{"formula": "4H-CSi", "case": "magnesium-aluminum pair (Mg_Si–Al_Si), in its lowest form at each charge", "xc": "DD-r2SCAN", "remark": "the spin is unsure; the pair may not be bound; its two charges lie on unlike sites or axes; not checked against measurements", "(−1/−2) charge transition level above the VBM [eV]": 1.20, "pressure coefficient of the (-1/-2) charge transition level with respect to the valence band edge [meV/GPa]": 2, "d(EC − ET)/dp, -1/-2 level [meV/GPa]": 1}